formula  symmetry  case  theory  remark  result
Ni3RhIr  P-1, no. 2  -  DFT-r2SCAN  -  asymmetry parameter η of the Rh EFG tensor 0.23; Ir-site Vzz 2.76 ×10²¹ V/m²; asymmetry parameter η of the Ir EFG tensor 0.33; size of the Ir NMR quadrupolar coupling CQ 54.5 MHz; highest NQR transition frequency for Ir 27.7 MHz
ordered In0.75Al0.25Sb  I-42m, no. 121  Mn atom occupying an In lattice site (MnIn), Wyckoff position 4d (0, 0.5, 0.25), growth conditions most favorable for the defect  r2SCAN+rVV10 with HSE06 band edges  further charges may be stable  formation energy for EF in the middle of the band gap 0.70 eV
Ag2CuAsO4  P1, no. 1  -  DFT-r2SCAN  -  one-dimensional rms displacement of Ag atoms at 298 K 0.139 Å; one-dimensional rms displacement of Cu atoms at 298 K 0.111 Å; one-dimensional rms displacement of As atoms at 298 K 0.093 Å; one-dimensional rms displacement of O atoms at 298 K 0.126 Å
SC16 GaAs  -  holes  HSE06 + SOC  -  peak τ-scaled power factor σS²/τ at 300 K 4.0 ×10¹⁰ W/(m K² s); peak τ-scaled power factor σS²/τ at 600 K 14 ×10¹⁰ W/(m K² s); peak τ-scaled power factor σS²/τ at 900 K 29 ×10¹⁰ W/(m K² s)